First-principles data

Calculations on Re(0001) on AlInN2(010) [wurtzite (10-10)] with r2SCAN+rVV10 (remark: this method failed a lab check: work of separation) yield a work of separation of 2.69 J/m².
With r²SCAN, we obtain for largely disordered CdNi/a-HfSiO4, interfacial oxygen 7 nm⁻² (remark: a learned potential made the glass) a work function of the parted electrode of 4.471 eV.
With r²SCAN, we obtain for an Ir2Si/Si(110) Schottky junction, with B segregated at the interface an interface energy of -0.26 J/m².
With r2SCAN+rVV10 with HSE06 band edges, we obtain for the BaMg2Bi2(0001)/BeO(11-20) heterointerface a valence offset (film less substrate) of 5.78 eV and a conduction offset (film less substrate) of -3.24 eV.
With r2SCAN+rVV10, we obtain for PdCoO2(0001) on CdAs2(110) (remark: this method failed a lab check: work of separation) a work of separation of 3.25 J/m².
With r2SCAN+rVV10, we obtain for cubic CdSe(110) on InGaSb2(100) [zincblende (110)], lattice match 3 a work of separation of 0.49 J/m², a shortest distance across of 2.67 Å and an interface dipole of 0.26 eV.
With r²SCAN, we obtain for C49-TiSi2(131)/Si(111) interface with B substituted for Si (0.65×10¹⁴/cm²) (remark: another sort of site lies lower; an idealized interface; this method failed its lab check) a segregation energy (from the interior of Si) of -0.51 eV, a segregation energy (from the interior of C49-TiSi2) of -0.01 eV and a shift of the electron barrier (doped less clean) of 0.01 eV.
Calculations on Ni3P(110) on top of MgO(100) with r2SCAN+rVV10 with HSE06 band edges (remark: this method failed a lab check: a barrier's change between two metals on one substrate) yield an electron barrier of 3.02 eV and a hole barrier of 3.68 eV.